| compound | space group | method | remark | E_f [eV/atom] |
|---|---|---|---|---|
| cubic Zn₃Zr₃N | No. 227 | rev-vdW-DF2 | doubtful: it includes the strain energy of another functional's geometry | -0.83 |
| tetragonal IrSrSi | No. 129 | MACE-MPA-0 (machine-learned potential) | doubtful: it relaxed to a cell whose proportions differ from the given one's by over 8% | -0.73 |